Computed values

Calculations on the band of the symmetric Si-Cl stretch of Cl bonded to Si (one mode per cell) at the reacting site after the step O-SiMe3* + SiCl4 → O-SiCl3* + SiMe3Cl (earlier: SiMe3(NMe2) binds at O-H and loses NMe2 as HNMe2) on α-cristobalite SiO2(101) with 4.9 single silanols per nm² (1.6 nm² cell) with GGA-PBEsol (remark: not checked against measurements; the product may have lower forms; less sure, as it couples to atoms that were held) yield an infrared intensity I_⊥ (per cell, field perpendicular to the surface plane) of 20 km/mol.